compound, symmetry, experimental value, method, result
orthorhombic perovskite scandium orthoaluminate, -, density = 4.28 g/cm³ (perovskite), r2SCAN, density ρ 4.29 g/cm³; formation energy with respect to competing phases 15 meV atom⁻¹; crystal binding energy relative to isolated atoms 6.80 eV atom⁻¹
NiCoZr2GeSb, P2_1/m, -, r2SCAN, density ρ 8.17 g/cm³; formation energy with respect to competing phases 121 meV atom⁻¹; crystal binding energy relative to isolated atoms 5.22 eV atom⁻¹; density of states at the Fermi level 0.44 per eV per atom